First-principles data

mBEEF predicts that Al2PAs (R3m) has a formation energy of -0.71 eV/atom.
CHGNet 0.3.0 (machine-learned potential) gives trigonal Al6NP4As (P3m1, trigonal) a volume of 19.4 Å³/atom.
SevenNet-0 (machine-learned potential) predicts that Lu5CSe4 (I4/m) has a lowest optical phonon at the zone centre (negative if imaginary) of -94.80 cm⁻¹.
GGA-PBEsol gives CsCl-type RhIn (+0.5% biaxial strain in the (110) plane) a density of states within about 0.2 eV of the Fermi level of 0.608 states/eV per atom, a mean Fermi velocity of 3.800 10⁵ m/s, an energy relative to the unstrained cell of 0.500 meV/atom and a mean in-plane stress, positive in tension of 1.128 GPa.
PET-OMat-S (machine-learned potential) gives tetragonal Cr4BC (P4/mbm, tetragonal) a formation energy of -0.21 eV/atom.
GGA-PBEsol predicts that LiNbWO6 (P-421m) (remark: doubtful) has a mean electron effective mass of 0.83 m_e.
r2SCAN+D3(BJ) gives C6H18AlCl3N2 (Pnma) (+1% uniaxial strain along [100]) an energy relative to the unstrained cell of 0.023 meV/atom and a uniaxial stress, positive in tension of 0.052 GPa.
r²SCAN gives tetragonal CdPbSeTe (P4/nmm, tetragonal) (at 1 GPa) a median energy of the optical transitions of 2.616 eV.